When isolated Hf(ads) at step B (triangular microfacet) of Ru(0001) is calculated with transition-state theory on PBEsol (remark: the same calculation in r2SCAN+rVV10 missed its lab check on barriers; the search for paths was incomplete; a saddle lies slightly off the traced path), the terrace diffusion hop rate per path at 25 °C is 830000 s⁻¹, the terrace diffusion hop rate per path at 100 °C is 1.6e+07 s⁻¹, the terrace diffusion hop rate per path at 250 °C is 4.4e+08 s⁻¹ and the terrace diffusion hop rate per path at 400 °C is 2.8e+09 s⁻¹.
We ran transition-state theory on PBEsol with r2SCAN+rVV10's prefactor on isolated Mg(ads) at step B (triangular microfacet) of Ir(111) (remark: the same calculation in r2SCAN+rVV10 missed its lab check on barriers) and found that its terrace diffusion hop rate per path at 25 °C is 2.3e+10 s⁻¹ and its terrace diffusion hop rate per path at 100 °C is 6e+10 s⁻¹.